Simulation summary

We ran DFT (PBEsol) on BiSbGa2O6 in Cm (remark: doubtful: the cell and its end members may not have kept one structure) and found that its BiGaO3–SbGaO3 mixing energy (Cm endmembers as reference) is 4.849 meV/atom.
We ran r2SCAN+SOC on Rh2TiSi in I4/mmm and found that its average DOS within approximately ±0.2 eV of the Fermi level is 0.385 states/eV per atom and its average band velocity magnitude at E_F is 2.916 10⁵ m/s.
When a neutral Si-on-Ir antisite in UIrSi3 in I4mm (25-atom cell) is calculated with DFT (PBEsol), the average DOS within approximately ±0.4 eV of the Fermi level is 1.351 states/eV per atom, the spin polarization near E_F is 54.02 %, the total magnetization of the cell is 9.658 μB and the largest atomic spin magnetic moment is 1.796 μB.
When the (101) facet of In2ZnPd3 in P4/mmm (9.0 Å film) is calculated with r2SCAN meta-GGA, the mean NN distance is 2.663 Å, the slab thickness between the outermost nuclei is 8.165 Å and the minimum atomic pair distance r_min is 2.540 Å.
We ran TPSS on Ag2TeS3 in Cc and found that its CBM effective mass is 0.48 m0.
We ran HSE06 hybrid DFT on RhNaS2 in P-3m1 and found that its a-axis lattice constant is 3.583 Å, its c-axis length is 6.363 Å, its density is 4.459 g/cm^3, its mean NN distance is 2.508 Å and its average distance d_avg from Na to the 8 nearest atoms is 2.949 Å.
We ran r2SCAN meta-GGA on AlGaCu4TiSc in P4/mmm and found that its average DOS within approximately ±0.4 eV of the Fermi level is 0.295 states/eV per atom.
We ran r2SCAN meta-GGA on a neutral Cu vacancy (V_Cu) (site 2 of 3) in Al4Cu3Ru in P4/mmm (32-atom cell, from the pure elements) and found that its formation energy is 0.45 eV.
We ran MACE-MPA-0 (machine-learned potential) on a neutral Cu interstitial in CuI2O6 in P21/m (36-atom cell, from the pure elements) (remark: doubtful: it includes the strain energy of another functional's geometry) and found that its formation energy is 0.14 eV.
When a neutral Te-on-S antisite defect (Te_S) (site 2 of 3) in ordered MoS1.5Te0.5 in P-3m1 (36-atom cell) is calculated with HSE06+D3(BJ), the calculated max. energy gap near E_F is 0.578 eV and the calculated HOMO-LUMO gap is 0.578 eV.
When a neutral Se-on-Cd antisite defect (Se_Cd) (site 3 of 3) in ordered CdS0.8Se0.2 in R-3m (30-atom cell) is calculated with DFT (PBEsol), the average DOS within approximately ±0.4 eV of the Fermi level is 0.083 states/eV per atom.
We ran HLE16 on the (101) surface of scheelite SrWO4 in I41/a (4.9 Å film) and found that its EA is 3.57 eV.
When SnNbS2Se2 in C2/m is calculated with rev-vdW-DF2, the average DOS within approximately ±0.2 eV of the Fermi level is 0.396 states/eV per atom.
We ran PET-OMat-S (machine-learned potential) on Ga incorporated on the Ti sublattice (Ga_Ti) in TiS2 in I4_1/amd (1 in 8) and found that its substitution energy E_sub is 3.43 eV.
We ran HISS on the (11-20) surface of Mg2Cd3STe4 in R3m (8.9 Å film) and found that its calculated energy gap is 2.90 eV.
When the (001) surface of YPd2Ga in Pnma (8.3 Å film) is calculated with r2SCAN meta-GGA, the E_surf is 1.41 J/m2.
When GaMo2B in P6_3/mmc is calculated with PET-MAD-S 1.6 (machine-learned potential), the bulk modulus K is 177 GPa.
We ran HSE06 hybrid DFT on Bi incorporated on the Pb sublattice (Bi_Pb) (4-fold site) in Pb2BaF5I in P4/nmm (1 in 8) and found that its calculated max. energy gap near E_F is 2.579 eV, its calculated HOMO-LUMO gap is 0.745 eV, its total magnetization of the cell is 1 μB and its largest atomic spin magnetic moment is 0.224 μB.
When the (100) surface of CoCu4Al5 in C2/m (5.0 Å film) is calculated with HSE06 hybrid DFT, the average DOS within approximately ±0.2 eV of the Fermi level is 0.392 states/eV per atom.
When a neutral S-on-Br antisite defect (S_Br) in NaSO2Br in P2_1/m (30-atom cell) is calculated with HSE06 hybrid DFT (remark: doubtful), the calculated max. energy gap near E_F is 1.902 eV.
When W incorporated on the Sc sublattice (W_Sc) in ScSi2 in C2/c (1 in 16) is calculated with HSE06 hybrid DFT, the average DOS within approximately ±0.4 eV of the Fermi level is 0.287 states/eV per atom.
We ran r2SCAN meta-GGA on Na5HCl4 in R-3m and found that its heat of formation is -1.71 eV/atom.
When a neutral Ge vacancy (V_Ge) (site 3 of 4) in ordered Sn0.2Ge0.8 in C2/m (30-atom cell, Sn-rich) is calculated with PET-MAD-S 1.6 (machine-learned potential), the formation energy is 2.52 eV.
We ran PET-OMat-S (machine-learned potential) on MgCa2S3 in P-3m1 and found that its heat of formation is -1.89 eV/atom.
When Sn incorporated on the Sb sublattice (Sn_Sb) in a sheet of SbSe2 (1 in 12) is calculated with r2SCAN meta-GGA, the a-axis lattice constant is 3.862 Å, the out-of-plane distance between the outermost atoms is 3.314 Å, the ⟨d⟩ from the doped site to its 6 NNs is 2.712 Å and the relative change in area per atom is 0.028 %.
When the (11-20) facet of ScYRb2S4 in P-3m1 (5.9 Å film) is calculated with DFT (PBEsol), the calculated direct band gap is 1.502 eV.
When Au substituting for Mg (13-fold site) in Mg6RhAg in C2/m (1 in 24) is calculated with HISS, the average DOS within approximately ±0.4 eV of the Fermi level is 0.281 states/eV per atom.
When AlPdSrBa in R3m is calculated with v2-sregTM, the calculated energy gap is 0.00 eV.
When the (11-20) surface of AcTlSe2 in R-3m (11.3 Å film) is calculated with HSE06 hybrid DFT, the ionization potential is 4.37 eV.
We ran HSE06 hybrid DFT on the (010) facet of Sc3SiSe2 in Immm (10.8 Å film) and found that its average DOS within approximately ±0.2 eV of the Fermi level is 0.239 states/eV per atom.
When the (311) surface of VPt3 in Pm-3m (4.7 Å film) is calculated with PBEsol+DMFT, the largest paramagnetic-state d-shell local moment at long times is 0.585 μB, the largest unscreened (instantaneous) d-shell local moment is 1.968 μB and the quasiparticle mass enhancement is 1.312.
When a neutral Ge vacancy (V_Ge) (next to 6 Ni and 3 Ti) in NiTiGe in P31m (27-atom cell, from the pure elements) is calculated with AM05 (remark: doubtful: it includes the strain energy of another functional's geometry), the formation energy is 2.69 eV.